According to PET-OMAD-S (machine-learned potential), SnGeSeTe in P4/mmm has a formation energy of -0.2 eV/atom. At the SevenNet-0 (machine-learned potential) level, ZrTaSi4 in C2/m shows a volume of 16 Å³/atom. According to AM05, GeSi3 in P-4m2 has a formation energy of 0.0 eV/atom. At the MACE-MPA-0 (machine-learned potential) level, Nb2VRe in P2/m shows a formation energy of -0.1 eV/atom.